Computed values

monoclinic P21/c Hf0.5Zr0.5O2 co-doped with Mg (6.25%) and W (6.25%) on the cation sublattice, stress-free, one quasi-random Hf14Zr14Mg2W2O64 cell by r²SCAN (remark: not checked against measurements) => mean optical permittivity 4.77
tetragonal (P42/nmc) HfO2 with Y on 12.5% of the cation sites and compensating vacancies on 3.12% of the O sites, clamped to the polar phase's (001) plane at -2% biaxial strain, in its own lowest orientation, one quasi-random Hf28Y4O62 cell by r²SCAN+rVV10 (remark: not checked against measurements; the tetragonal cell is distorted, and is tetragonal only on average) => mean optical permittivity 4.63
tetragonal (P42/nmc) HfO2 co-doped with 6.25 at.% Ba and 6.25 at.% W (cation basis), stress-free, one quasi-random Hf28Ba2W2O64 cell by r²SCAN+rVV10 (remark: not checked against measurements; the tetragonal cell is distorted, and is tetragonal only on average) => mean optical permittivity 4.81
monoclinic P21/c Hf0.5Zr0.5O2 co-doped with Sr (3.12%) and Ta (6.25%) on the cation sublattice, stress-free, one quasi-random Zr15Hf14Ta2SrO64 cell by PBEsol (remark: not checked against measurements) => mean optical permittivity 5.17
tetragonal (P42/nmc) HfO2 with Lu on 6.25% of the cation sites and compensating vacancies on 1.56% of the O sites, clamped to the polar phase's (001) plane at -2% biaxial strain, in its own lowest orientation, one quasi-random Hf30Lu2O63 cell by r²SCAN (remark: not checked against measurements) => mean optical permittivity 4.71
monoclinic P21/c Hf0.5Zr0.5O2 co-doped with Sc (9.38%) and V (9.38%) on the cation sublattice, stress-free, one quasi-random Hf13Zr13Sc3V3O64 cell by LDA (remark: not checked against measurements) => mean optical permittivity 5.61
tetragonal (P42/nmc) ZrO2 with Sc on 3.12% of the cation sites and H on 1.56% of the anion sites, stress-free, one quasi-random Zr31ScO63H cell by PBEsol (remark: not checked against measurements) => mean optical permittivity 5.59
tetragonal (P42/nmc) Hf0.5Zr0.5O2 with Gd on 6.25% of the cation sites, Ti on 3.12% of the cation sites and compensating vacancies on 1.56% of the O sites, stress-free, one quasi-random Zr15Hf14Gd2TiO63 cell by LDA (remark: not checked against measurements) => mean optical permittivity 5.39
Pca2₁ HfO2 with Y on 9.38% and V on 9.38% of the cation sites, stress-free, one quasi-random Hf26Y3V3O64 cell by PBEsol (remark: not checked against measurements; the cell is held, and may deform if free) => mean optical permittivity 5.42
Pca2₁ ZrO2 with Ba on 3.12% and W on 3.12% of the cation sites, stress-free, one quasi-random Zr30BaWO64 cell by LDA (remark: not checked against measurements) => mean optical permittivity 5.57
monoclinic P21/c ZrO2 co-doped with Ge (3.12%) and Ce (3.12%) on the cation sublattice, stress-free, one quasi-random Zr30GeCeO64 cell by HSE06 (remark: not checked against measurements) => mean optical permittivity 4.52
P42/nmc-phase ZrO2 with 3.12% Mg cation substitution, charge-compensated by vacancies on 1.56% of O sites, plus uncompensated vacancies on another 3.12% of O sites, stress-free, one quasi-random Zr31MgO61 cell by LDA (remark: not checked against measurements) => mean optical permittivity 6.24
monoclinic (P21/c) HfO2 with Al on 6.25% of the cation sites and W on 3.12% of the cation sites, stress-free, one quasi-random Hf29Al2WO64 cell by PBEsol (remark: not checked against measurements) => mean optical permittivity 4.97
Pca2₁ ZrO2 with La on 12.5% and W on 6.25% of the cation sites, stress-free, one quasi-random Zr26La4W2O64 cell by r²SCAN (remark: not checked against measurements) => mean optical permittivity 5.02
polar o-Hf0.25Zr0.75O2 with 6.25% of the cations replaced by Sr and 3.12% of the O sites left vacant as compensation, stress-free, one quasi-random Zr23Hf7Sr2O62 cell by LDA (remark: not checked against measurements) => mean optical permittivity 5.28
tetragonal (P42/nmc) HfO2 co-doped with 3.12 at.% Sc and 3.12 at.% P (cation basis), stress-free, one quasi-random Hf30ScPO64 cell by LDA (remark: not checked against measurements; the cell is held, and may deform if free) => mean optical permittivity 5.15
polar o-HfO2 with 6.25% of the cations replaced by Tm and 1.56% of the O sites left vacant as compensation, stress-free, one quasi-random Hf30Tm2O63 cell by r²SCAN+rVV10 (remark: not checked against measurements) => mean optical permittivity 4.67
P42/nmc-phase Hf0.5Zr0.5O2 whose cation sites are 18.8% Tb and whose O sites are 4.69% vacant, the vacancies compensating the dopant, stress-free, one quasi-random Hf13Zr13Tb6O61 cell by r²SCAN+rVV10 (remark: not checked against measurements; the tetragonal cell is distorted, and is tetragonal only on average; nearer to cubic than to tetragonal) => mean optical permittivity 4.76
polar o-ZrO2 with 18.8% of the cations replaced by Ho and 4.69% of the O sites left vacant as compensation, stress-free, one quasi-random Zr26Ho6O61 cell by r²SCAN (remark: not checked against measurements; the polar phase is strongly distorted; a more distorted form of the stress-free polar phase is lower) => mean optical permittivity 4.80
monoclinic P21/c Hf0.5Zr0.5O2 co-doped with Sc (9.38%) and P (9.38%) on the cation sublattice, stress-free, one quasi-random Hf13Zr13Sc3P3O64 cell by LDA (remark: not checked against measurements) => mean optical permittivity 4.85
tetragonal (P42/nmc) HfO2 co-doped with 6.25 at.% Mg and 12.5 at.% Nb (cation basis), stress-free, one quasi-random Hf26Nb4Mg2O64 cell by LDA (remark: not checked against measurements; the tetragonal cell is distorted, and is tetragonal only on average; the cell is held, and may deform if free) => mean optical permittivity 5.35
monoclinic (P21/c) HfO2 with Sr on 6.25% of the cation sites and Ta on 12.5% of the cation sites, stress-free, one quasi-random Hf26Ta4Sr2O64 cell by PBEsol (remark: not checked against measurements) => mean optical permittivity 5.03
Pca2₁ Hf0.5Zr0.5O2 with Sc on 6.25% and P on 6.25% of the cation sites, stress-free, one quasi-random Hf14Zr14Sc2P2O64 cell by PBEsol (remark: not checked against measurements) => mean optical permittivity 5.19
P42/nmc-phase ZrO2 whose cation sites are 6.25% Ca and whose O sites are 3.12% vacant, the vacancies compensating the dopant, clamped to the polar phase's (001) plane at 0% biaxial strain, in its own lowest orientation, one quasi-random Zr30Ca2O62 cell by r²SCAN+rVV10 (remark: not checked against measurements; the tetragonal cell is distorted, and is tetragonal only on average) => mean optical permittivity 4.95